- Cu2Ga3Sn (Cmmm): DFT-PBEsol lowest optical phonon at the zone centre (negative if imaginary) -44.91 cm⁻¹